Calculated properties

According to HSE06 ΔSCF on r2SCAN+rVV10 geometries, a surface In atom (bonded to 4 O, and to Cl of the adsorbate; 1.1 Å below the adsorbate-free surface's top heavy atom) beside intact adsorbed Si2Cl6 on bare amorphous InGaZnO4 (coverage 0.86 per nm²) (remark: its lab check passed, but had no case like this; one small patch, and a learned potential made the glass; its calibration, in a metal, may not carry over; at best metastable, as a reacted form is lower) has an In 3d5/2 BE (vs. E_vac of the adsorbate-free surface, one-point calibration to experiment) of 450.98 eV. At the HSE06 ΔSCF on r2SCAN+rVV10 geometries level, a surface In atom (bonded to 5 O; 1.3 Å below the surface's top heavy atom; one of 3 alike) of hydroxylated bixbyite In2O3(111), with 3.4 bridging OH per nm² (remark: its calibration, in a metal, may not carry over) shows an In 3d5/2 XPS binding energy on the vacuum scale with single-line experimental calibration of 448.47 eV. At the HSE06 ΔSCF on r2SCAN+rVV10 geometries level, an In atom (bonded to 3 C, and to O of the surface) of intact adsorbed InEt3 on α-cristobalite SiO2 (101) with silanol number αOH = 4.9 nm⁻² (single silanols) (adsorbed at an areal density of 0.61/nm²) (remark: its lab check passed, but had no case like this; its calibration, in a metal, may not carry over) shows an In 3d5/2 BE (vs. E_vac of the adsorbate-free surface, one-point calibration to experiment) of 449.10 eV. At the HSE06 ΔSCF on r2SCAN+rVV10 geometries level, InP(110) (clean surface) (remark: its calibration, in a metal, may not carry over) shows an In 3d5/2 binding energy (interior line, about 4 Å deep, referenced to the vacuum level, calibrated to one measured line) of 449.18 eV.